Computed values

[rev-vdW-DF2] pristine (001) facet of monoclinic-phase ZrO2, ordered monolayer of the phosphonic acid C8H19O3P (R-PO(OH)2 → RPO3H* + H*, R = octyl, H* on a surface anion), grafting density 3.73 molecules/nm², 1 per simulation cell: gauche defect count of the molecular tails = 0 per cell, average number of bonds to the surface = 3 per molecule, average O(molecule)–Zr(surface) bond distance = 2.27 Å
[rev-vdW-DF2] clean Cu(100), ordered monolayer of the carboxylic acid C7H5F9O2 (R-COOH → RCOO* + ½ H2, R = 1H,1H,2H,2H-perfluorohexyl), grafting density 2.63 molecules/nm², 1 per simulation cell: gauche defect count of the molecular tails = 0 per cell, average number of bonds to the surface = 3 per molecule, average O(molecule)–Cu(surface) bond distance = 2.09 Å